Calculated properties

## Ba2FeBiO6 (1 1 0) surface in Fm-3m, 11.7 Å thick film
r²SCAN results
remark: not the ground state
mean nearest-neighbour (NN) spacing: 2.061 Å
film thickness measured between the outermost atomic centers: 11.08 Å
separation of the closest pair of atoms: 1.678 Å

## Ti6Al2C, film, in (111) orientation,, ~14 Å thick, indexed on the ordered crystal's axes, outermost Al replaced by Cd
GGA-PBEsol results
mean nearest-neighbour (NN) spacing: 2.243 Å
thickness t measured between outermost atomic centres: 12.00 Å
substituent–host NN distance in the slab: 2.887 Å

## BiTeS (0 1 0) surface in C2/m, 4.3 Å thick film
GGA-PBEsol results
mean nearest-neighbour (NN) spacing: 2.598 Å
film thickness measured between the outermost atomic centers: 3.135 Å
separation of the closest pair of atoms: 2.519 Å

## MgPb3S2Se2 (11-20) surface in R3m, 8.2 Å thick film
GGA-PBEsol results
mean nearest-neighbour (NN) spacing: 2.671 Å
film thickness measured between the outermost atomic centers: 6.614 Å
separation of the closest pair of atoms: 2.458 Å

## Li2CaBr4 (0 1 0) surface in C2/m, 8.5 Å thick film
HSE results
mean nearest-neighbour (NN) spacing: 2.502 Å
film thickness measured between the outermost atomic centers: 7.131 Å
separation of the closest pair of atoms: 2.352 Å

## SnGeSTe in Pm, 2D form, 1L nanosheet
r²SCAN+rVV10 results
mean nearest-neighbour (NN) spacing: 2.628 Å
thickness t measured between outermost atomic centres: 8.562 Å
a-axis lattice constant: 4.011 Å
b: 4.757 Å

## Hf4CuZn3 in P4/mmm, (110) surface, 6.8 Å film
r²SCAN results
mean nearest-neighbour (NN) spacing: 2.783 Å
film thickness measured between the outermost atomic centers: 4.776 Å
separation of the closest pair of atoms: 2.653 Å

## Sr2Cu2ZnO2S2 (1 0 0) surface in I4/mmm, 6.0 Å thick film
HSE results
mean nearest-neighbour (NN) spacing: 2.245 Å
film thickness measured between the outermost atomic centers: 4.320 Å
separation of the closest pair of atoms: 2.002 Å

## CaAgAsO4 (1 0 0) surface in I-4, 13.9 Å thick film
GGA-PBEsol results
mean nearest-neighbour (NN) spacing: 1.860 Å
film thickness measured between the outermost atomic centers: 13.40 Å
separation of the closest pair of atoms: 1.698 Å

## Ta4Al5 in I4/mmm, (110) surface, 12.5 Å film
r²SCAN results
mean nearest-neighbour (NN) spacing: 2.718 Å
film thickness measured between the outermost atomic centers: 10.78 Å
separation of the closest pair of atoms: 2.680 Å

## Ta2Se in P4/nmm, sheet, 1 layer
r²SCAN+D3(BJ) results
mean nearest-neighbour (NN) spacing: 2.726 Å
thickness t measured between outermost atomic centres: 7.223 Å
a-axis lattice constant: 3.362 Å

## AuCuF6 (0 1 0) surface in P21/c, 5.5 Å thick film
GGA-PBEsol results
mean nearest-neighbour (NN) spacing: 1.856 Å
film thickness measured between the outermost atomic centers: 5.365 Å
separation of the closest pair of atoms: 1.716 Å

## WTaAs3 (1 0 0) surface in C2/m, 11.0 Å thick film
r²SCAN results
mean nearest-neighbour (NN) spacing: 2.533 Å
film thickness measured between the outermost atomic centers: 9.147 Å
separation of the closest pair of atoms: 2.476 Å

## Y2ScAlO6 (0 1 0) surface in P21/c, 8.3 Å thick film
HSE results
mean nearest-neighbour (NN) spacing: 1.968 Å
film thickness measured between the outermost atomic centers: 7.315 Å
separation of the closest pair of atoms: 1.808 Å

## ordered MgSe0.8Te0.2 (1 0 0) surface in I-4m2, 4.3 Å thick film
HSE results
mean nearest-neighbour (NN) spacing: 2.513 Å
film thickness measured between the outermost atomic centers: 3.521 Å
separation of the closest pair of atoms: 2.490 Å

## YbAu3 (1 0 0) surface in Pmmn, 9.9 Å thick film
r²SCAN results
remark: doubtful
mean nearest-neighbour (NN) spacing: 2.941 Å
film thickness measured between the outermost atomic centers: 7.527 Å
separation of the closest pair of atoms: 2.858 Å